DFT results

| Formula | Symmetry | System | Method | Remark | Result |
|---|---|---|---|---|---|
| LaAgZn2 | Fm-3m | - | N12-SX | - | calculated band gap 0.00 eV |
| AgAlPbTe₄ | I-4 | - | MACE-MPA-0 (machine-learned potential) | - | bulk modulus 20 GPa |
| ZnSiSbAs | I2₁2₁2₁ | - | r2SCAN | - | density 4.932 g/cm³; mean distance to the nearest neighbour 2.468 Å; lattice constant a 5.812 Å; lattice constant b 5.865 Å; lattice constant c 11.46 Å; mean distance from the Zn site to its 4 nearest neighbours 2.546 Å |
| Ta₂S₅ | Cmmm | - | r2SCAN | - | density of states within about 0.2 eV of the Fermi level 0.502 states/eV per atom |
| As₃SeS₂Cl₃ | R3 | - | rVV10 | - | lattice constant a 6.424 Å; lattice constant c 17.84 Å; density 3.705 g/cm³; mean distance to the nearest neighbour 2.603 Å |
| RbAgPtF6 | P312 | - | r2SCAN | - | lattice constant a 6.025 Å; density 4.842 g/cm³; mean distance to the nearest neighbour 2.104 Å |
| Pd₃Al₅ | Pmmm | - | r2SCAN | - | energy of formation -0.62 eV per atom |
| ZnCdSbN₃ | Cm | - | SevenNet-0+D3(BJ) (machine-learned potential) | without LO-TO splitting | top optical phonon 727 cm⁻¹ |
| Cs2LiCrH6 | P-3m1 | no spin | PBEsol | - | volume 16.2 Å³ per atom |
| NbAlF₃ | Pm-3m | fixed NbInF₃ cell | LDA | - | calculated band gap 0.00 eV |
| Ag₈Ge | I4/mmm | - | PET-OMAD-S (machine-learned potential) | - | energy of formation 0.04 eV per atom |
| PtNb₂Se₆ | C2/m | -1.6% (010) biaxial strain | r2SCAN+D3(BJ) | - | longest distance from Se to its first shell of neighbours 2.717 Å; strain normal to the (010) plane 0.497 % |
| H₄MnO₂Cl₂ | C2/m | uniaxially strained by +1.5% along [001] | HSE06 | not the ground state | net moment 0.56 μB per atom |
| MgZr6Al | Cmmm | Cmmm order | r2SCAN | - | density 5.742 g/cm³; mean distance to the nearest neighbour 3.080 Å; lattice constant a 6.244 Å; lattice constant b 18.77 Å; lattice constant c 8.862 Å |
| CuClI | P-1 | ordering with P-1 symmetry, 54% of pairs unlike | LDA | - | density of states within about 0.4 eV of the Fermi level 0.556 states/eV per atom |
| RuZr₅N₅ | C2/m | uniaxially strained by +3% along [100] | PBEsol | - | volume 12.6 Å³ per atom |
| LaPtAuIn₂ | P4/nmm | - | LDA | - | density of states within about 0.2 eV of the Fermi level 0.638 states/eV per atom |
| PdCo₃GeSi₃ | R3 | - | r2SCAN-L | - | density of states within about 0.2 eV of the Fermi level 0.449 states/eV per atom |
| ZrTiTa₂Si₄Ge₄ | Pmm2 | - | MACE-MPA-0 (machine-learned potential) | - | volume 16.7 Å³ per atom |
| InAlGe₂O₇ | C2/m | - | WC | doubtful: it includes the strain energy of another functional's geometry | energy of formation -1.96 eV per atom |
| MnFeSn | Pnma | - | r2SCAN | doubtful | energy of formation 0.05 eV per atom |
| AgSnBi | P-43m | - | r2SCAN+SOC | - | calculated band gap 0.00 eV |
| Fe₂WCSn | P4/mmm | - | r2SCAN | doubtful | largest spin moment on one atom 2.234 μB; Poisson's ratio (Hill average) 0.279 |
| BaScAgSe3 | P21/m | -0.8% biaxial strain in the (001) plane | PET-OMat-S (machine-learned potential) | - | energy relative to the unstrained cell 0.638 meV/atom; mean in-plane stress, positive in tension -0.468 GPa |